Computed values

When an ordered monolayer of the thiol C12H23F3S (R-SH → RS* + ½ H2, R = 12,12,12-trifluorododecyl) on Pt(111) (clean surface) (surface density 5 molecules per nm², 1 in each cell) is calculated with optB88-vdW on rev-vdW-DF2 geometries (remark: this kind of calculation missed its lab check; such changes were mostly too negative; noisy by about 0.05 eV), the Φ_coated − Φ_uncoated is -0.54 eV.

We ran r²SCAN-D4//ωB97X-D3(BJ) on the gas-phase dissociative electron attachment e⁻ + VCl3(OtBu) → VCl3 + OtBu⁻ (remark: not checked against measurements) and found that its 0 K thermochemical limit for the reaction is 1.96 eV.

When a Ga atom (bonded to 4 O; 3.27 Å from the defect) at an O vacancy holding one H (charge -1; as H on metal; the missing O was bonded to 3 Ga; nearest metals Ga at 1.7 Å, Ga at 1.9 Å, Ga at 2.1 Å, Ga at 3.1 Å and Ga at 3.3 Å) in glassy Ga2O3 is calculated with r2SCAN (remark: such values missed their lab check; a learned potential made the glass; metals trap two of the electrons; includes a lasting rearrangement of the glass; the sign means little, as η is near 1), the ⁷¹Ga NMR quadrupolar coupling parameter C_Q is 16.6 MHz and the electric field gradient asymmetry parameter is 0.92.

We ran r²SCAN with HSE06 band edges on S(P) in Ga3AlP4 (P-43m) (ordered alloy, at the chemical-potential limit that minimizes the defect formation energy, μ_S = -1.78 eV and μ_P = -1.05 eV referenced to the elements) (remark: not checked against measurements) and found that its formation energy E_f of the defect with charge +1 for a Fermi level at the top of the valence band is -0.62 eV and its formation energy (EF = Eg/2) is 0.52 eV.

When Ba-doped m-Hf0.5Zr0.5O2 (P21/c), 3.12 cat% Ba, with 1.56% compensating O vacancies (εxx = εyy = +1% referred to the polar phase's (001) plane, this phase's own lowest-energy orientation, one SQS realization, Zr16Hf15BaO63) is calculated with r²SCAN+rVV10 (remark: not checked against measurements), the relative energy with respect to the ferroelectric Pca2_1 film is -22.9 meV per formula unit.

We ran r2SCAN on a Ga atom (bonded to 4 O; 3.20 Å from the defect) at an O vacancy holding one H (charge +1; as H on metal; the missing O was bonded to 1 In and 2 Ga; nearest metals Ga at 1.8 Å, Ga at 1.9 Å, In at 2.4 Å, Ga at 3.2 Å and Ga at 3.5 Å) in amorphous In-Ga-Zn-O (In:Ga:Zn = 1:4:1) (remark: not checked against measurements; a learned potential made the glass; without the cell's charged background, about 0.2 eV higher per unit of positive charge; with the core hole its sign may differ) and found that its ΔEB(Ga 1s, initial state) with respect to the pristine-film Ga average is 0.34 eV and its ΔEB(Ga 1s, initial state) with respect to the same site in the defect-free cell is 0.18 eV.

When the C(Al)–Zn(Al) center in sapphire (Al2O3) (charge +1, spin 1/2, about C1 symmetry, nucleus: Al with 6 O at 1.86 to 1.96 Å, 1.91 Å from the atom with the most spin) is calculated with PBEsol on HSE06 geometries, the ²⁷Al quadrupolar coupling constant is 2.14 MHz and the integrated spin magnetization in the atom's Voronoi volume is -0.004 electrons.

We ran PBEsol on r²SCAN geometries on interstitial Ir (Ir(i)) diffusion in TiB2 (P6/mmm) (remark: not checked against measurements; may not be converged with the cell's size) and found that its formation energy of the highest transition state for Ir migration, referenced to bulk Ir is 11.88 eV.

When the band of the O-H stretch of weakly hydrogen-bonded OH bonded to Si (one mode per cell) at the reacting site after the step O-H* + SiH2I2 → O-SiH2I* + HI on hydroxylated α-cristobalite SiO2(101) (single silanols, 4.9 OH/nm²) (computational cell 1.6 nm² in area) is calculated with r²SCAN+rVV10 (remark: the product may have lower forms), the mean bond length ⟨r⟩ of the stretching bonds is 0.967 Å, the Cartesian spring constant between the bonded atoms along the internuclear axis is 46.8 eV/Å² and the d(H···I) is 2.83 Å.

When gaseous BF2I (name: difluoroiodoborane) is calculated with G0W0@ωB97X-D3(BJ)//ωB97X-D3(BJ), the binding energy of occupied level 1, counted from the highest, with levels of like energy grouped is 10.6 eV, the binding energy of occupied level 2, counted from the highest, with levels of like energy grouped is 10.8 eV, the binding energy of occupied level 3, counted from the highest, with levels of like energy grouped is 13.1 eV, the binding energy of occupied level 4, counted from the highest, with levels of like energy grouped is 16.4 eV, the binding energy of occupied level 5, counted from the highest, with levels of like energy grouped is 18.0 eV and the binding energy of occupied level 6, counted from the highest, with levels of like energy grouped is 19.4 eV.

When the gas-phase oxidative addition RhCl3 + HBr → RhHBrCl3 is calculated with PBE0-D3(BJ)//ωB97X-D3(BJ) (remark: the same calculation in ωB97M-V missed its lab check on activation energies; a ground state's spin is unsure), the TS enthalpy relative to isolated reactants (triplet surface, T = 298 K) is 45.8 kJ/mol.

When AlF2I on Al-terminated Ni2Al3(10-11) is calculated with rev-vdW-DF2 (remark: this method missed its lab check), the binding energy to the surface (negative if bound) is -2.70 eV and the ΔE_form (ref. Al(s), HF(g), HI(g), H2(g)) is -6.08 eV.

When Ge substituting for Al near the a-Al2O3/a-InGaZnO4 interface (a-Al2O3 side, 0.5 Å from interface 2, site with 4 O nearest neighbors) is calculated with HSE06 (remark: one site in one model), the total spin moment in charge state +1 is 0.00 Bohr magnetons, the d(Ge–O), shortest bond of the Ge atom, q = +1 is 1.719 Å and the partial charge of the germanium atom from intrinsic atomic orbitals, charge state +1 is 1.61 e.

When a 5-atom Co cluster on monolayer MoTe2 (unreacted with the surface) is calculated with r²SCAN+rVV10 (remark: this method missed its lab check; an atom lies within the surface; rests on an intact structure that is metastable against reacting with the surface; the flat form isn't level), the energy of the heaped or upright form relative to the flat-lying form is -1.12 eV.

When an AP-stacked heterobilayer of GaSe-structured AlS over HfS2 with the AbC BaaB stacking sequence (stacking written from the bottom layer up, anion sites capitalized, lattice mismatch fully accommodated by strain) is calculated with optB86b-vdW (remark: not checked against measurements), the energy of the valence band top measured from the vacuum level above is -6.285 eV and the CB edge position vs. top vacuum level is -5.340 eV.

We ran transition-state theory on RPBE with PBEsol's prefactor on a single Ir adatom at a triangular-microfacet step edge (B step) on the (0001) face of Zr (remark: the same calculation in r2SCAN+rVV10 missed its lab check on barriers; the program warned about an electronic state; the slab's magnetism may be an artefact) and found that its hopping rate per path along the step edge, at its foot, at 25 °C is 1.9e+10 s⁻¹ and its hopping rate per path along the step edge, at its foot, at 100 °C is 4.7e+10 s⁻¹.